Computed values

- diamond cubic Si (Fd-3m), interstitial Au, charge 0, spin 1/2, about Td symmetry, nucleus: Si with 4 Si at 2.34 to 2.35 Å, 4.83 Å from the atom with the most spin, mean of 4 alike: r2SCAN on HSE06 geometries (remark: this charge is never the stable one; probably depends on the cell's size) net spin on the atom (in its Voronoi cell) 0.039 electrons
- m-HfO2, Hf-site Sn, charge +1, spin 1/2, about C1 symmetry, nucleus: Hf with 7 O at 2.03 to 2.21 Å, 2.17 Å from the atom with the most spin: DFT-HSE06 net spin on the atom (in its Voronoi cell) -0.013 electrons, net p spin on the atom (in its PAW sphere) -0.001 electrons, net d spin on the atom (in its PAW sphere) -0.012 electrons
- 3C-SiC, H at an interstitial site, 3C polytype, charge 0, spin 1/2, about Cs symmetry, nucleus: Si with 4 C at 1.87 to 1.90 Å, 2.71 Å from the atom with the most spin, mean of 3 alike: DFT-HSE06 (remark: this charge is never the stable one; the cell is far too small for this state) net spin on the atom (in its Voronoi cell) 0.024 electrons, net s spin on the atom (in its PAW sphere) 0.001 electrons, net p spin on the atom (in its PAW sphere) 0.001 electrons, net d spin on the atom (in its PAW sphere) 0.006 electrons
- Si2N2O (Cmc21), B on Si's site next to a vacancy of N, charge -1, spin 1/2, about C1 symmetry, nucleus: Si with 1 O at 1.62 Å and 3 N at 1.73 to 1.74 Å, 2.91 Å from the atom with the most spin: PBEsol on HSE06 geometries (remark: this charge is never the stable one) net spin on the atom (in its Voronoi cell) 0.010 electrons